Calculated properties

Compound, Space group, Theory, Remark, Result
RhTi3C, #63, DFT-r2SCAN, "metallic, and in good metals electrons carry most of the heat", bulk over shear modulus 3.00; longitudinal sound speed 6.56 km/s; transverse sound speed 3.15 km/s; mean sound speed 3.54 km/s; Debye temperature 440 K; minimum lattice thermal conductivity 1.2 W/(m K)
NiGeS3, #12, r2SCAN+rVV10, -, hole mass (at 6° from [10−1]) 1.4 m_e; hole mass (along b) 3.1 m_e; hole mass (at 22° from the normal to the ab plane) 3.8 m_e
Sn2ScLa3, #71, DFT-r2SCAN, -, bulk modulus 51 GPa
Cd2CuRb3F9, #12, r2SCAN+U, -, calculated band gap 2.53 eV
C12H7FO3, #2, r2SCAN+rVV10 shifted to the HSE06 gap, -, onset of direct absorption at 1 per μm 3.69 eV; calculated onset above band gap 0.25 eV; onset of direct absorption at 10 per μm 3.70 eV; direct absorption at 589 nm 0.00 per μm; efficiency of an ideal solar cell 0.5 μm thick by direct absorption 0.5 %
Pu2Cl3F, C2/m, r2SCAN+U, -, nearest neighbours (Pu–F) 2.49 Å; nearest neighbours (Pu–Cl) 2.85 Å
YbB2O4, #60, DFT-r2SCAN, -, "electrons per atom (filled shells, O 2p) 4.2; band centre from the Fermi level (filled shells, O 2p) -8.03 eV"
La6C2NS3, C2/m, DFT-r2SCAN, -, elastic constant (C44) 63.7 GPa; elastic constant (C55) 63.4 GPa; elastic constant (C66) 46.1 GPa; elastic constant (C15) -13.6 GPa; elastic constant (C25) 13.8 GPa; elastic constant (C35) 0.2 GPa
CuLiNaH3, #11, DFT-HSE06, -, calculated band gap 3.20 eV
Sn2Pd4Ti3, #164, DFT-r2SCAN, -, absorption of a small sphere in water (400 to 700 nm) 13 μm²/μm³; absorption of a small sphere in water (700 to 1350 nm) 4.7 μm²/μm³
Ti3ZrCa4Ge4O20, #2, DFT-r2SCAN, -, elastic constant (C24) -7.9 GPa; elastic constant (C25) -15.9 GPa; elastic constant (C26) 6.9 GPa; elastic constant (C34) -23.5 GPa; elastic constant (C35) 15.4 GPa; elastic constant (C36) -16.1 GPa
Li4AlIrO6, C2, DFT-r2SCAN, -, formation energy -2.08 eV/atom